First-principles data

At the a learned potential, on a structure that the potential relaxed and DFT didn't level, ReIr3B2 (P63/mmc) shows a volume by a learned potential, on a structure that it relaxed and DFT didn't of 11.70 Å³ per atom, a formation energy by a learned potential, on a structure that it relaxed and DFT didn't of -0.108 eV per atom and an energy above rivals by a learned potential, on a structure that it relaxed and DFT didn't of 134 meV per atom.
At the r²SCAN level, W5B2S(112) (I4/mcm) shows a work function of 4.3 eV.
According to DD-RSH-CAM, Mg11Al2O2(NH)2(CN2)9Cl2 (P-3m1) has a calculated band gap by DD-RSH-CAM of 2.30 eV.
According to r²SCAN, MoIrPd (P2/m) has a volume of 15 Å³ per atom.